Calculated properties

AM05 run on mercury zinc telluride Hg2ZnTe3 (No. 156) (remark: doubtful: the k-mesh, or the interpolation on it, may be too coarse) finished: polycrystalline shear modulus in the Voigt-Reuss-Hill approximation = 13.72 GPa, aggregate Young's modulus Y (VRH) = 36.91 GPa, elastic modulus C11 = 58.76 GPa, elastic modulus C12 = 31.56 GPa, elastic modulus C13 = 26.73 GPa, elastic modulus C33 = 70.59 GPa
PET-MAD-S 1.6 (machine-learned potential) run on IrSi (P213) finished: polycrystalline shear modulus in the Voigt-Reuss-Hill approximation = 78.37 GPa, aggregate Young's modulus Y (VRH) = 209.4 GPa, elastic modulus C11 = 298.6 GPa, elastic modulus C12 = 170.6 GPa, elastic modulus C44 = 89.75 GPa, Poisson's ratio (Voigt–Reuss–Hill average) = 0.336
MACE-MPA-0 (machine-learned potential) run on niobium titanium oxide Nb3TiO8 (No. 65) finished: polycrystalline shear modulus in the Voigt-Reuss-Hill approximation = 82.00 GPa, aggregate Young's modulus Y (VRH) = 219.7 GPa
SevenNet-0 (machine-learned potential) run on hafnium zirconium titanium silicide HfZr2TiSi8 (No. 8) finished: polycrystalline shear modulus in the Voigt-Reuss-Hill approximation = 52.61 GPa, aggregate Young's modulus Y (VRH) = 139.4 GPa, Poisson's ratio (Voigt–Reuss–Hill average) = 0.325, polycrystalline longitudinal sound velocity = 6.120 km s⁻¹, shear sound speed (polycrystalline) = 3.115 km s⁻¹, elastic Debye temperature θ_D = 411.0 K